Q: What does HSE06 ΔSCF give for the mean line of the regular Si atoms inside the Si in a stack of SiO₂ on (001) silicon (model 4) (remark: one small model of the interface)?
A: The Si 2p CEBE (zero at EV of Si, scale calibrated to one measured line) is 99.18 eV.

Q: What does LAK ΔSCF on r²SCAN geometries give for a Si atom (bonded to 4 O at 1.63 to 1.67 Å; 2.3 Å from the defect's centre; 3.5 Å into the amorphous SiO2 from the electrode's outer plane) at interstitial H (2.3 Å into the amorphous SiO2 from the electrode's outer plane) in a stack of amorphous layers of HfO₂ and SiO₂ between TiN(001) contacts with 1.7 × 10¹⁴ cm⁻² of additional oxygen (remark: atoms' shifts narrowly missed their lab check; one small model of the interface; the oxide's binding energies are probably too high)?
A: The Si 2p CEBE (zero at EF, scale calibrated to one measured line) is 104.40 eV.

Q: What does HSE06 ΔSCF give for the mean line of the regular Si atoms inside the amorphous SiO2 in a stack of SiO₂ on polar-face GaN (remark: one small model of the interface)?
A: The EB(Si 2p) vs. GaN VBM, calibrated on one measured line is 100.65 eV.

Task: estimate the HSE06 ΔSCF result for the mean line of the regular Si atoms inside the Si in a stack of HfSiO4 on Si(001) (remark: one small model of the interface).
Answer: Si 2p CEBE (zero at EV of Si, scale calibrated to one measured line) 99.15 eV

Q: What does r²SCAN ΔSCF give for a Si atom (bonded to 3 O at 1.62 to 1.69 Å and 1 N at 1.74 Å; 2.3 Å into the amorphous SiO2 from the electrode's outer plane) in a stack of TiN(001)/a-SiO₂/TiN(001) (+1.7 O/nm²) (remark: atoms' shifts narrowly missed their lab check; one small model of the interface; the oxide's binding energies are probably too high)?
A: The Si 2p CEBE (zero at EF, scale calibrated to one measured line) is 102.96 eV.

Q: What does r²SCAN ΔSCF on HSE06 geometries give for the mean line of the regular Si atoms inside the amorphous SiO2 in a stack of SiO2 on Si0.75Ge0.25(001) strained to Si (remark: one small model of the interface; the alloy is an ordered stand-in; includes this model's interface dipole)?
A: The EB(Si 2p) vs. Si₀.₇₅Ge₀.₂₅ VBM, calibrated on one measured line is 103.83 eV.

Task: estimate the PBEsol ΔSCF on HSE06 geometries result for the mean line of the regular Si atoms inside the 4H-SiC in a stack of model 2 of the polar SiO₂/4H-SiC interfaces (remark: one small model of the interface).
Answer: Si 2p CEBE (zero at EV of 4H-SiC, scale calibrated to one measured line) 99.79 eV

Task: estimate the HSE06 ΔSCF result for the mean line of the regular Si atoms inside the amorphous SiO2 in a stack of a-La₂O₃ on a-SiO₂ (remark: one small model of the interface).
Answer: Si 2p peak position (binding energy, amorphous La₂O₃ VBM at zero, calibrated to one experimental peak) 101.71 eV

Task: estimate the r²SCAN ΔSCF result for the mean line of the regular Si atoms 3 to 5.5 Å from the metal in the amorphous SiO2 in a stack of amorphous SiO₂ layer between (110)-oriented molybdenum electrodes with an additional 1.8 oxygen atoms per square nanometre (remark: one small model of the interface; the stack has a lower, rebuilt form; the oxide's binding energies are probably too high).
Answer: Si 2p CEBE (zero at EF, scale calibrated to one measured line) 103.69 eV

Task: estimate the PBEsol ΔSCF on HSE06 geometries result for the mean line of the regular Si atoms inside the amorphous SiO2 in a stack of orthorhombic HfO2(100) on amorphous SiO2 (remark: one small model of the interface).
Answer: core-level Si 2p binding energy (from the valence band maximum of orthorhombic HfO2, calibrated to one measured line) 100.92 eV

Q: What does r²SCAN ΔSCF on HSE06 geometries give for the mean line of the regular Si atoms inside the Si0.75Ge0.25 in a stack of HfO₂/SiO₂ on strained Si₀.₇₅Ge₀.₂₅(001) lattice-matched in plane to Si (remark: one small model of the interface; the alloy is an ordered stand-in)?
A: The EB(Si 2p) vs. Si₀.₇₅Ge₀.₂₅ VBM, calibrated on one measured line is 99.54 eV.

Q: What does HSE06 ΔSCF give for the mean line of the regular Si atoms inside the Si0.5Ge0.5 in a stack of SiO2 on relaxed Si0.5Ge0.5(001) (remark: one small model of the interface; the alloy is an ordered stand-in)?
A: The EB(Si 2p) vs. Si₀.₅Ge₀.₅ VBM, calibrated on one measured line is 99.61 eV.

Q: What does r²SCAN ΔSCF give for a Si atom (bonded to 4 O at 1.60 to 1.62 Å; 4.6 Å into the amorphous SiO2 from the electrode's outer plane) in a stack of amorphous SiO2 between W(110) electrodes with 1.8 more O per nm² (remark: atoms' shifts narrowly missed their lab check; one small model of the interface; the stack has a lower, rebuilt form; the oxide's binding energies are probably too high)?
A: The Si 2p CEBE (zero at EF, scale calibrated to one measured line) is 103.43 eV.

Q: What does HSE06 ΔSCF give for the mean line of the regular Si atoms inside the amorphous SiO2 in a stack of SiO₂ on polar-face Al₀.₂₅Ga₀.₇₅N (remark: one small model of the interface)?
A: The EB(Si 2p) vs. Al₀.₂₅Ga₀.₇₅N VBM, calibrated on one measured line is 100.56 eV.

Task: estimate the PBEsol ΔSCF on HSE06 geometries result for the mean line of the regular Si atoms inside the amorphous SiO2 in a stack of amorphous SiO2 on β-Ga2O3(-201) (remark: one small model of the interface).
Answer: core-level Si 2p binding energy (from the valence band maximum of β-Ga2O3, calibrated to one measured line) 101.11 eV

Q: What does r²SCAN ΔSCF give for an added Si atom (bonded to 5 O at 1.71 to 1.78 Å; 3.4 Å into the monoclinic HfO2(010) from the electrode's outer plane) at Si on Hf's site (3.4 Å into the monoclinic HfO2(010) from the electrode's outer plane) in a stack of monoclinic HfO₂(010) slab contacted on both sides by TiN(001), with a surplus of 7.5 O atoms nm⁻² (remark: atoms' shifts narrowly missed their lab check; one small model of the interface; the oxide's binding energies are probably too high)?
A: The Si 2p CEBE (zero at EF, scale calibrated to one measured line) is 102.95 eV.